First-principles data

## Ca4O9Ta2 [P2_1/c, #14], O-site Cl, 4e site (0.17, 0.17, 0.55)
r2SCAN with HSE06 band edges results
remark: further charges may be stable
ZPL energy for hole capture by the 0 charge state: 4.81 eV
Franck–Condon shift for hole capture at charge 0: 0.99 eV
mean phonon energy Eph for capture of a hole by the 0 charge state: 76 meV
HR factor S, lower limit (h⁺ capture, charge state 0): 13.1
classical barrier for nonradiative hole capture in charge state 0: 3.67 eV
luminescence band maximum for radiative capture of a hole by the defect with charge 0: 3.82 eV

## As3Ca2Mg2 [C2/m, #12], (010) facet, outermost layer As3Ca2Mg2, subsurface As3Ca2Mg2
DFT-r2SCAN results
γ_surf: 0.92 J m-2

## zinc-blende GeSi [F-43m], Ru on Ge's site
r2SCAN with HSE06 band edges results
remark: further charges may be stable
N_unpaired (q = 0): 0.00
N_unpaired (q = -1): 1

## cubic Y2O3 [Ia-3], Ca on Y's site next to Ge on Y's site
DFT-r2SCAN results
remark: some electrons of Ca_Y–Ge_Y(-3) may be the host's own
(2-/3-) charge transition level above the VBM: 4.51 eV